First-principles data

B2 CsCl, O replacing Cl, 1 out of 16 by DFT (PBE) => calculated widest gap near the Fermi level 3.452 eV, calculated gap between filled and empty levels 0.000 eV; vs measured: undoped CsCl (CsCl type, Pm-3m): band gap = 8.3 eV (mostly low-temperature values)
ordered LiCl0.5Br0.5 (P4/mmm, no. 123), neutral Li self-interstitial, 32 atoms per supercell by DFT (PBEsol) => calculated widest gap near the Fermi level 4.263 eV, calculated gap between filled and empty levels 0.458 eV
MgO (Fm-3m) by DFT (PBE) => calculated widest gap near the Fermi level 4.648 eV, calculated gap between filled and empty levels 4.648 eV; vs measured: band gap = 7.67 eV (ground-state structure, not zinc-blende)
Sn2GeSTe2 (P3m1, no. 156), Sb replacing Ge, 1 out of 4 by DFT (PBEsol) => calculated widest gap near the Fermi level 0.376 eV, calculated gap between filled and empty levels 0.000 eV
β-Si3N4, neutral Si monovacancy, 28 atoms per supercell by DFT (PBEsol) (remark: doubtful: the moment doesn't fit the electron count, so bands are partly filled on this k-mesh) => calculated widest gap near the Fermi level 3.503 eV, calculated gap between filled and empty levels 0.000 eV; vs measured: undoped Si3N4 (amorphous): band gap = 5.0 eV (298 K)
HfSnSe4 (P-3m1, no. 164), Cl replacing Se (next to 3 Hf), 1 out of 16 by hybrid DFT (HSE06) => calculated widest gap near the Fermi level 0.939 eV, calculated gap between filled and empty levels 0.000 eV
ordered ZnS0.625Se0.375 (P3m1, no. 156), Cu replacing Zn (site 8 of 8), 12.5% Cu doping by DFT (PBEsol) => calculated widest gap near the Fermi level 0.732 eV, calculated gap between filled and empty levels 0.000 eV
Ge2SiN4 (Cc, no. 9) by PW91 => calculated widest gap near the Fermi level 2.756 eV, calculated gap between filled and empty levels 2.756 eV
ScGaO3 (C2/m, no. 12) by r²SCANh => calculated widest gap near the Fermi level 5.065 eV, calculated gap between filled and empty levels 5.065 eV
Sc2In2AlGaN6 (Pmm2) by HSE03 => calculated widest gap near the Fermi level 2.356 eV, calculated gap between filled and empty levels 2.356 eV
YSc2In2N5 (R3m, no. 160) by TPSS => calculated widest gap near the Fermi level 1.284 eV, calculated gap between filled and empty levels 1.284 eV
ordered WSe0.5Te1.5 (P3m1, no. 156) by r²SCANh => calculated widest gap near the Fermi level 1.201 eV, calculated gap between filled and empty levels 1.201 eV
GaAl2BN4 (Aem2, no. 39) by DFT (PBE) => calculated widest gap near the Fermi level 3.017 eV, calculated gap between filled and empty levels 3.017 eV
Sc2GaAlO6 (R3), Pb substituting for Al, 1 in 4 by DFT (PBEsol) => calculated widest gap near the Fermi level 2.266 eV, calculated gap between filled and empty levels 0.109 eV
Y2HfSiO7 (Cm, no. 8) by BLYP => calculated widest gap near the Fermi level 4.895 eV, calculated gap between filled and empty levels 4.895 eV
NaCl-type TlBr, neutral Tl self-interstitial, 32 atoms per supercell by DFT (r2SCAN) => calculated widest gap near the Fermi level 2.502 eV, calculated gap between filled and empty levels 0.000 eV; vs measured: undoped TlBr (CsCl type, Pm-3m): band gap = 2.68 eV (indirect)